1. W₃GeSi₅(100) surface (space group Fmm2), slab thickness = 4.6 Å: MACE-MPA-0 (machine-learned potential) E_surf 1.73 J/m²
2. AgAu2 (space group Immm), (010) surface, 10.2 Å film: PBEsol average distance from each atom to its closest neighbor 2.845 angstrom, slab thickness d between the centres of the outermost atoms 8.132 angstrom, minimum distance between any two atoms 2.833 angstrom
3. tetragonal HfO₂, neutral hafnium vacancy (V_{Hf}), 24-atom supercell, Hf-rich conditions: PW91 (remark: doubtful: it includes the strain energy of another functional's geometry) ΔEf 15.96 eV
4. WNbSe₂Te₂ (space group P3m1): optB88-vdW theoretical E_gap 0.00 eV